DFT results

Within PBEsol ΔSCF on r2SCAN+rVV10 geometries, a surface W atom (bonded to 10 W, and to C of the adsorbate; level with the adsorbate-free surface's top heavy atom) beside reacted SiMe3(NHSiMe3) (split into C5H16NSi2 (on W) and CH3 (on W)) on clean W(110) (adsorption density 0.88 nm⁻²) (remark: its lab check passed, but had no case like this; other products may be lower) is found to have a W 4f7/2 BE (vs. E$_{F}$, one-point calibration to experiment) of 31.18 eV and a W 4f7/2 binding energy shift relative to the substrate peak of -0.21 eV.